Calculated properties

crystal  space group  system  theory  remark  theoretical energy band gap [eV]
ordered Sr0.75Ca0.25O  No. 221  -  r2SCAN  -  3.79
Sc2InS  R3m  (11-20) surface, 3.5 Å film  r2SCAN+SOC  -  0.00
Co6CuPd  No. 25  -  HLE17  -  0.00
AuCuGe2La  No. 119  (100) surface plane, slab thickness = 4.3 Å  HSE06  -  0.00
ordered Si0.5Sn0.5  No. 199  (001) surface plane, 14.3 Å slab, dangling bonds saturated with H  r2SCAN+SOC  -  0.00
ordered BeHg0.5Zn0.5Se2  No. 8  (010) surface plane, slab thickness = 7.7 Å  PBEsol  -  1.87
CNbTi2  -  (100)-cut slab, ≈10-Å-thick layer, indices in the ordered crystal's lattice basis  HSE06  -  0.00
ordered Mg0.5Zn0.5Te  No. 43  -  HSE06  -  2.69
HfPdAgIn  F-43m  -  r2SCAN+rVV10  -  0.00
Cu2Ir3  No. 166  (10-11) surface plane, slab thickness = 9.2 Å  HSE06  -  0.00
Ba2TiSnO6  Fm-3m  -  HSE06  -  4.45
Ba2CaF18Ti3  No. 71  -  r2SCAN  -  5.13
CoMn2O6  No. 12  two-dimensional crystal, 1L  HSEsol  not the ground state  2.79
Sc2CoGa  -  (110) film, about 9 Å thick, with Al for the outermost Ga  HSEsol  -  0.00
In2AlAs3  Cmc21  (110) surface, 4.1 Å film  PBEsol  -  2.01
AlCo4W  No. 164  (10-10) surface plane, slab thickness = 4.0 Å  HSE06  -  0.00
Pt4CuSn  C2/m  (010) surface, 9.4 Å film  HSE06  -  0.00
Mg2Pb3S3Se2  No. 160  (11-20) surface plane, slab thickness = 6.0 Å  HISS+SOC  -  0.64
Fe5O8  C2/m  -  HSE06  doubtful  1.26
SmCoSb2  P4/nmm  -  vdW-DF2  -  0.00
SrCu2Sn  R-3m  (11-20) surface, 6.7 Å film  HSE06  -  0.00
Ru2Co2NiSi10  C2/m  -  rMS-RPBEl  -  0.00
Hf2NiSi2  No. 12  (010) surface plane, slab thickness = 7.7 Å  r2SCAN+rVV10  -  0.00
AlB3P2As2  P3m1  (11-20) surface, 8.4 Å film  v2-sregTM  -  0.51